Task: estimate the DFT-PBEsol result for substitutional W on the Si site (next to 6 Co and 3 Ti) in TiCoSi (space group #157) (1 in every 9 substituted).
Answer: substitutional energy 3.28 eV

Q: What does optB88-vdW give for substitutional Pb on the As site in BaScAs (space group #129) (1 in every 8 substituted) (remark: doubtful: it includes the strain energy of another functional's geometry)?
A: The substitutional energy is 1.91 eV.

Task: estimate the r²SCAN+rVV10 result for substitutional Ti on the Cr site in WMoCrC₃ (space group #174) (1 in every 6 substituted).
Answer: substitutional energy -0.63 eV

Task: estimate the DFT-PBEsol result for substitutional Au on the Zn site (site 3 of 5) in Ba₂AgZn₇ (space group #115) (1 in every 28 substituted).
Answer: substitutional energy -0.73 eV